First-principles data

## orthorhombic Au1 I4 Li3 (Amm2), lattice parameters set to Li$_3$AgI$_4$ values
DSH results
calculated band gap: 4.05 eV

## thiourea phase V (CH$_4$N$_2$S), under 4.5 GPa pressure
HSE06+D3 results
calculated smallest direct gap: 4.309 eV

## MoNi8 (I4/mmm)
PET-OMat-S (machine-learned potential) results
volume: 11.2 Å³/atom

## tetragonal Au1 Ga4 Pt3 Sr2 (P$\bar{4}$m2), +2% biaxial strain parallel to (001)
r²SCAN results
lattice constant a: 4.569 Å
lattice constant c: 9.790 Å
density: 10.05 g/cm³
mean distance to the nearest neighbour: 2.696 Å
shortest distance from Pt to its first shell of neighbours: 2.494 Å
longest distance from Pt to its first shell of neighbours: 2.590 Å